Relaxed structures from a DFT study of Al(CH3)2Cl adsorbed on Al-terminated Al3Ti(110) precovered with 6.4 I per nm²

They can include metastable forms and reference structures, such as a clean host or a free molecule. Learned potentials proposed many of the starting structures, and made any amorphous part.

A slab (Al67C2ClH6I9Ti18), relaxed in rev-vdW-DF2 with the first 48 atoms held:
103
Lattice="10.842 0 0 -2.7105 12.9145 0 0 0 27.5" pbc="T T F"
Al 1.355 2.152 6
Al 4.066 2.152 6
Al 6.776 2.152 6
Al 9.487 2.152 6
Al -1.355 6.457 6
Al 1.355 6.457 6
Al 4.066 6.457 6
Al 6.776 6.457 6
Al -1.355 10.762 6
Al 1.355 10.762 6
Al 4.066 10.762 6
Al 6.776 10.762 6
Al 0 0 7.355
Ti 2.711 0 7.355
Al 5.421 0 7.355
Ti 8.132 0 7.355
Ti 0 4.305 7.355
Al 2.71 4.305 7.355
Ti 5.421 4.305 7.355
Al 8.132 4.305 7.355
Al 0 8.61 7.355
Ti 2.711 8.61 7.355
Al 5.421 8.61 7.355
Ti 8.131 8.61 7.355
Al 1.355 2.152 8.71
Al 4.066 2.152 8.71
Al 6.776 2.152 8.71
Al 9.487 2.152 8.71
Al -1.355 6.457 8.71
Al 1.355 6.457 8.71
Al 4.066 6.457 8.71
Al 6.776 6.457 8.71
Al -1.355 10.762 8.71
Al 1.355 10.762 8.71
Al 4.066 10.762 8.71
Al 6.776 10.762 8.71
Ti 0 0 10.066
Al 2.711 0 10.066
Ti 5.421 0 10.066
Al 8.132 0 10.066
Al 0 4.305 10.066
Ti 2.71 4.305 10.066
Al 5.421 4.305 10.066
Ti 8.132 4.305 10.066
Ti 0 8.61 10.066
Al 2.711 8.61 10.066
Ti 5.421 8.61 10.066
Al 8.131 8.61 10.066
Al 1.344 2.155 11.401
Al 4.067 2.185 11.399
Al 6.781 2.164 11.364
Al 9.472 2.17 11.367
Al -1.338 6.446 11.376
Al 1.356 6.458 11.379
Al 4.051 6.47 11.374
Al 6.776 6.458 11.434
Al -1.355 10.728 11.396
Al 4.077 10.745 11.369
Al 6.767 10.747 11.362
Al 1.368 10.762 11.414
Ti 2.706 0 12.702
Ti 5.421 12.912 12.704
Ti -0.017 4.27 12.84
Ti 5.393 4.295 12.846
Ti 2.728 8.65 12.84
Ti 8.159 8.62 12.843
Al 10.832 0.029 12.942
Al 2.678 4.287 12.911
Al 8.097 4.298 12.92
Al 0.034 8.634 12.911
Al 5.454 8.62 12.923
Al 2.72 12.891 12.927
Al 4.004 1.98 14.05
Al 6.751 2.115 14.027
Al 4.116 6.402 13.995
Al 1.357 6.461 14.001
Al 9.432 6.517 13.995
Al 6.802 10.808 14.025
Al 9.497 2.139 14.052
Al 4.057 10.785 14.073
Al -1.309 10.908 14.053
Al 1.347 2.094 14.177
Al 1.359 10.848 14.208
Al 6.774 6.462 14.264
I 4.553 3.642 15.985
I -0.189 5.176 15.963
I 2.883 7.738 15.976
I -1.744 9.243 16.035
I 8.096 2.037 16.383
I 5.506 10.793 16.394
I 1.161 1.313 16.742
I 1.622 11.518 16.721
I 6.773 6.451 16.877
Cl 2.254 4.792 18.638
H 9.805 3.553 19.013
Al 1.445 2.868 19.246
H 3.697 1.625 19.378
C -0.455 2.942 19.72
H 9.931 1.94 19.758
C 2.784 1.651 19.994
H 2.408 0.621 20.084
H -0.579 3.398 20.717
H 3.079 1.985 21.003

A slab (Al67C2ClH6I9Ti18), relaxed in rev-vdW-DF2 with the first 48 atoms held:
103
Lattice="10.842 0 0 -2.7105 12.9145 0 0 0 27.5" pbc="T T F"
Al 1.355 2.152 6
Al 4.066 2.152 6
Al 6.776 2.152 6
Al 9.487 2.152 6
Al -1.355 6.457 6
Al 1.355 6.457 6
Al 4.066 6.457 6
Al 6.776 6.457 6
Al -1.355 10.762 6
Al 1.355 10.762 6
Al 4.066 10.762 6
Al 6.776 10.762 6
Al 0 0 7.355
Ti 2.711 0 7.355
Al 5.421 0 7.355
Ti 8.132 0 7.355
Ti 0 4.305 7.355
Al 2.71 4.305 7.355
Ti 5.421 4.305 7.355
Al 8.132 4.305 7.355
Al 0 8.61 7.355
Ti 2.711 8.61 7.355
Al 5.421 8.61 7.355
Ti 8.131 8.61 7.355
Al 1.355 2.152 8.71
Al 4.066 2.152 8.71
Al 6.776 2.152 8.71
Al 9.487 2.152 8.71
Al -1.355 6.457 8.71
Al 1.355 6.457 8.71
Al 4.066 6.457 8.71
Al 6.776 6.457 8.71
Al -1.355 10.762 8.71
Al 1.355 10.762 8.71
Al 4.066 10.762 8.71
Al 6.776 10.762 8.71
Ti 0 0 10.066
Al 2.711 0 10.066
Ti 5.421 0 10.066
Al 8.132 0 10.066
Al 0 4.305 10.066
Ti 2.71 4.305 10.066
Al 5.421 4.305 10.066
Ti 8.132 4.305 10.066
Ti 0 8.61 10.066
Al 2.711 8.61 10.066
Ti 5.421 8.61 10.066
Al 8.131 8.61 10.066
Al 1.381 2.125 11.403
Al 9.51 2.146 11.388
Al 6.768 2.173 11.401
Al -1.333 6.46 11.374
Al 1.359 6.463 11.372
Al 4.057 6.472 11.376
Al 6.783 6.48 11.438
Al -1.372 10.743 11.369
Al 1.33 10.743 11.407
Al 4.066 10.76 11.408
Al 6.779 10.751 11.364
Al 4.065 2.159 11.55
Ti 8.093 0.036 12.706
Ti 5.431 4.331 12.739
Ti -0.028 12.875 12.725
Ti 0 4.295 12.836
Ti 2.74 8.642 12.828
Ti 8.132 8.644 12.835
Al 10.821 0.019 12.861
Al 2.697 4.291 12.884
Al 8.124 4.344 12.949
Al 0.016 8.628 12.918
Al 5.443 8.637 12.95
Al 2.705 12.871 12.892
Al 4.19 6.386 13.962
Al 1.375 6.48 13.993
Al 9.423 6.561 13.998
Al -1.299 10.863 14.007
Al 6.657 10.922 13.961
Al 9.368 2.116 14.09
Al 1.26 2.18 14.1
Al 6.682 2.209 14.111
Al 6.793 6.428 14.25
Al 1.356 10.705 14.167
Al 4.053 10.861 14.157
Al 4.452 3.661 15.079
I 3.361 1.007 15.331
I 3.014 7.718 15.912
I 7.98 9.753 15.947
I -0.195 5.351 16.019
I -0.213 1.491 16.427
Cl 4.369 11.029 16.579
I 0.749 10.443 16.741
I 6.861 2.129 16.949
I 6.821 6.259 16.866
I 3.356 4.142 17.362
Al 4.258 12.627 18.254
H 6.818 12.244 18.437
H 1.695 12.911 18.585
C 5.998 12.468 19.134
C 2.554 12.628 19.209
H 8.974 0.468 19.688
H 2.339 11.643 19.653
H 5.947 11.644 19.866
H 5.334 0.443 20.034

A slab (Al67C2ClH6I9Ti18), relaxed in rev-vdW-DF2 with the first 48 atoms held:
103
Lattice="10.842 0 0 -2.7105 12.9145 0 0 0 27.5" pbc="T T F"
Al 1.355 2.152 6
Al 4.066 2.152 6
Al 6.776 2.152 6
Al 9.487 2.152 6
Al -1.355 6.457 6
Al 1.355 6.457 6
Al 4.066 6.457 6
Al 6.776 6.457 6
Al -1.355 10.762 6
Al 1.355 10.762 6
Al 4.066 10.762 6
Al 6.776 10.762 6
Al 0 0 7.355
Ti 2.711 0 7.355
Al 5.421 0 7.355
Ti 8.132 0 7.355
Ti 0 4.305 7.355
Al 2.71 4.305 7.355
Ti 5.421 4.305 7.355
Al 8.132 4.305 7.355
Al 0 8.61 7.355
Ti 2.711 8.61 7.355
Al 5.421 8.61 7.355
Ti 8.131 8.61 7.355
Al 1.355 2.152 8.71
Al 4.066 2.152 8.71
Al 6.776 2.152 8.71
Al 9.487 2.152 8.71
Al -1.355 6.457 8.71
Al 1.355 6.457 8.71
Al 4.066 6.457 8.71
Al 6.776 6.457 8.71
Al -1.355 10.762 8.71
Al 1.355 10.762 8.71
Al 4.066 10.762 8.71
Al 6.776 10.762 8.71
Ti 0 0 10.066
Al 2.711 0 10.066
Ti 5.421 0 10.066
Al 8.132 0 10.066
Al 0 4.305 10.066
Ti 2.71 4.305 10.066
Al 5.421 4.305 10.066
Ti 8.132 4.305 10.066
Ti 0 8.61 10.066
Al 2.711 8.61 10.066
Ti 5.421 8.61 10.066
Al 8.131 8.61 10.066
Al 1.343 2.132 11.362
Al 6.779 2.122 11.391
Al 9.494 2.13 11.371
Al 4.054 2.154 11.414
Al -1.356 6.489 11.405
Al 1.366 6.456 11.408
Al 4.076 6.48 11.369
Al 6.769 6.48 11.364
Al -1.34 10.769 11.364
Al 1.354 10.765 11.371
Al 4.052 10.751 11.368
Al 6.775 10.763 11.428
Ti 0.011 4.324 12.723
Ti 5.408 4.292 12.719
Ti 2.698 0.031 12.817
Ti 8.107 0.007 12.835
Ti 2.719 8.574 12.842
Ti 8.152 8.606 12.835
Al 5.391 0.029 12.898
Al 10.81 0.012 12.912
Al 0.03 8.586 12.884
Al 5.45 8.603 12.923
Al 2.71 4.306 12.952
Al 8.127 4.295 12.967
Al 1.39 2.159 14.027
Al 9.473 2.187 14.041
Al 4.039 6.445 14.045
Al 6.788 6.415 14.021
Al -1.42 10.714 13.967
Al 1.357 10.759 13.988
Al 4.12 10.828 13.98
Al 6.72 2.297 14.051
Al -1.321 6.29 14.075
Al 4.059 2.215 14.228
Al 1.347 6.384 14.219
Al 6.77 10.779 14.246
I 8.942 8.105 15.871
I 7.378 0.661 15.968
I 2.942 9.53 15.998
I -0.186 11.995 15.966
I 0.08 2.161 16.34
I 5.422 6.345 16.358
I 3.989 2.546 16.815
I 1.463 6.051 16.91
I 6.789 10.78 16.884
Cl 8.536 4.654 17.36
Al -0.801 5.518 18.694
H -0.574 8.095 18.994
H 8.56 7.611 19.09
H 0.58 3.373 19.228
C -1.257 7.312 19.357
C 0.145 4.205 19.8
H 0.959 4.68 20.369
H -0.556 3.77 20.532
H -1.189 7.313 20.458

A slab (Al67C2ClH6I9Ti18), relaxed in rev-vdW-DF2 with the first 48 atoms held:
103
Lattice="10.842 0 0 -2.7105 12.9145 0 0 0 27.5" pbc="T T F"
Al 1.355 2.152 6
Al 4.066 2.152 6
Al 6.776 2.152 6
Al 9.487 2.152 6
Al -1.355 6.457 6
Al 1.355 6.457 6
Al 4.066 6.457 6
Al 6.776 6.457 6
Al -1.355 10.762 6
Al 1.355 10.762 6
Al 4.066 10.762 6
Al 6.776 10.762 6
Al 0 0 7.355
Ti 2.711 0 7.355
Al 5.421 0 7.355
Ti 8.132 0 7.355
Ti 0 4.305 7.355
Al 2.71 4.305 7.355
Ti 5.421 4.305 7.355
Al 8.132 4.305 7.355
Al 0 8.61 7.355
Ti 2.711 8.61 7.355
Al 5.421 8.61 7.355
Ti 8.131 8.61 7.355
Al 1.355 2.152 8.71
Al 4.066 2.152 8.71
Al 6.776 2.152 8.71
Al 9.487 2.152 8.71
Al -1.355 6.457 8.71
Al 1.355 6.457 8.71
Al 4.066 6.457 8.71
Al 6.776 6.457 8.71
Al -1.355 10.762 8.71
Al 1.355 10.762 8.71
Al 4.066 10.762 8.71
Al 6.776 10.762 8.71
Ti 0 0 10.066
Al 2.711 0 10.066
Ti 5.421 0 10.066
Al 8.132 0 10.066
Al 0 4.305 10.066
Ti 2.71 4.305 10.066
Al 5.421 4.305 10.066
Ti 8.132 4.305 10.066
Ti 0 8.61 10.066
Al 2.711 8.61 10.066
Ti 5.421 8.61 10.066
Al 8.131 8.61 10.066
Al -1.353 10.782 11.338
Al 1.349 2.119 11.379
Al 6.783 2.124 11.389
Al 9.499 2.132 11.374
Al 4.066 2.153 11.414
Al 1.362 6.449 11.392
Al 4.091 6.479 11.382
Al 6.806 6.499 11.384
Al 1.351 10.777 11.37
Al 4.043 10.753 11.374
Al 6.767 10.784 11.427
Al -1.341 6.464 11.545
Ti 0.024 4.282 12.696
Ti 5.44 4.295 12.733
Ti 8.123 0.023 12.846
Ti 2.711 0.052 12.809
Ti 8.134 8.672 12.754
Al 5.407 0.048 12.902
Al 10.827 0.04 12.919
Al 2.742 4.26 12.938
Al 8.128 4.356 12.871
Ti 2.701 8.568 12.877
Al 5.44 8.611 12.909
Al 0.031 8.667 12.861
Al -1.422 10.779 13.927
Al 6.807 6.451 14.032
Al 1.387 10.786 13.986
Al 4.125 10.847 13.992
Al 1.39 2.196 14.103
Al 9.543 2.226 14.064
Al 6.784 2.271 14.051
Al 1.282 6.351 14.09
Al 4.012 6.399 14.055
Al 4.096 2.208 14.24
Al 6.786 10.758 14.238
Al -1.074 5.154 14.881
I 8.908 7.744 15.427
I 7.298 0.55 15.991
I 3.007 9.436 15.969
I -0.115 11.83 16.023
I 0.11 1.724 16.437
I 5.373 6.344 16.4
I 3.971 2.554 16.829
Cl 8.748 4.508 16.875
I 6.84 10.571 16.862
I 1.406 6.059 17.075
Al -0.784 5.506 18.578
H -1.317 8.057 18.567
H 8.072 7.11 18.938
C 9.16 7.167 19.099
H 0.313 3.275 19.278
C -0.284 4.051 19.777
H 9.658 3.568 20.194
H -1.518 7.339 20.176
H 0.305 4.437 20.624

A slab (Al66I9Ti18), relaxed in rev-vdW-DF2 with the first 48 atoms held:
93
Lattice="10.842 0 0 -2.7105 12.9145 0 0 0 27.5" pbc="T T F"
Al 1.355 2.152 6
Al 4.066 2.152 6
Al 6.776 2.152 6
Al 9.487 2.152 6
Al -1.355 6.457 6
Al 1.355 6.457 6
Al 4.066 6.457 6
Al 6.776 6.457 6
Al -1.355 10.762 6
Al 1.355 10.762 6
Al 4.066 10.762 6
Al 6.776 10.762 6
Al 0 0 7.355
Ti 2.711 0 7.355
Al 5.421 0 7.355
Ti 8.132 0 7.355
Ti 0 4.305 7.355
Al 2.71 4.305 7.355
Ti 5.421 4.305 7.355
Al 8.132 4.305 7.355
Al 0 8.61 7.355
Ti 2.711 8.61 7.355
Al 5.421 8.61 7.355
Ti 8.131 8.61 7.355
Al 1.355 2.152 8.71
Al 4.066 2.152 8.71
Al 6.776 2.152 8.71
Al 9.487 2.152 8.71
Al -1.355 6.457 8.71
Al 1.355 6.457 8.71
Al 4.066 6.457 8.71
Al 6.776 6.457 8.71
Al -1.355 10.762 8.71
Al 1.355 10.762 8.71
Al 4.066 10.762 8.71
Al 6.776 10.762 8.71
Ti 0 0 10.066
Al 2.711 0 10.066
Ti 5.421 0 10.066
Al 8.132 0 10.066
Al 0 4.305 10.066
Ti 2.71 4.305 10.066
Al 5.421 4.305 10.066
Ti 8.132 4.305 10.066
Ti 0 8.61 10.066
Al 2.711 8.61 10.066
Ti 5.421 8.61 10.066
Al 8.131 8.61 10.066
Al 1.367 2.159 11.378
Al 4.065 2.157 11.378
Al 6.765 2.153 11.42
Al 9.491 2.158 11.39
Al 1.355 6.454 11.378
Al 4.093 6.45 11.375
Al 6.802 6.482 11.373
Al 4.048 10.734 11.401
Al -1.369 10.768 11.362
Al 1.335 10.753 11.363
Al 6.772 10.784 11.425
Al -1.355 6.469 11.57
Ti 2.682 0.033 12.725
Ti 8.124 0.029 12.744
Ti 0.003 4.292 12.683
Ti 8.112 8.665 12.786
Al 5.395 0.037 12.919
Al 2.704 4.263 12.869
Ti 5.421 4.263 12.854
Al 8.13 4.294 12.923
Ti 2.703 8.604 12.87
Al 5.43 8.643 12.918
Al 0.015 8.659 12.883
Al 10.823 0.013 12.996
Al 6.742 6.449 13.96
Al 3.98 6.471 13.998
Al -1.406 10.754 14.032
Al 1.361 10.834 14.013
Al 4.044 2.127 14.13
Al 1.271 2.214 14.067
Al 9.459 2.191 14.126
Al 1.281 6.402 14.058
Al 4.081 10.911 14.067
Al 6.763 2.092 14.192
Al 6.76 10.819 14.226
Al -0.762 4.965 15.098
I 8.567 7.46 15.601
I 3.478 9.14 15.973
I 5.213 5.228 16.054
I -0.003 10.987 16.35
I 6.159 0.955 16.526
I 2.467 2.281 16.46
I 1.145 6.238 16.805
I 6.9 11.296 16.79
I 9.187 3.257 16.885
